Computed values

- LiZnPO4 (I-4): r²SCAN+rVV10 (remark: doubtful: it includes the strain energy of another functional's geometry) formation energy -2.40 eV per atom
- TaNb<sub>3</sub>P<sub>3</sub>N (Cm, No. 8): hybrid DFT (HSE06) formation energy -1.02 eV per atom
- Hg<sub>2</sub>MgSeTe<sub>2</sub> (Cm, No. 8): PET-OMat-S (machine-learned potential) formation energy -0.43 eV per atom
- Hf<sub>3</sub>TiBi<sub>2</sub>P<sub>2</sub> (P3m1, No. 156): WC (remark: doubtful: it includes the strain energy of another functional's geometry) formation energy -0.87 eV per atom
- BaMnSO (P21/m): DFT (PBEsol) formation energy -1.83 eV per atom
- ZnGdPtGe<sub>2</sub> (I-4m2, No. 119): hybrid DFT (HSE06) formation energy -0.77 eV per atom
- Rb6OTe2 (P-3m1): DFT (PBEsol) formation energy -1.02 eV per atom
- Ba<sub>2</sub>SrMgZn<sub>2</sub>Se<sub>6</sub> (C2/m, No. 12): hybrid DFT (HSE06) (remark: doubtful: it includes the strain energy of another functional's geometry) formation energy -1.64 eV per atom